BaLaCuO3 [Cmcm] by r2SCAN → Cu 3d PDOS per atom integrated over occupied states 9.5, Cu 3d-band center vs. VBM (occupied states) -1.62 eV, O 2p PDOS per atom integrated over occupied states 5.0, O 2p-band center vs. VBM (occupied states) -2.34 eV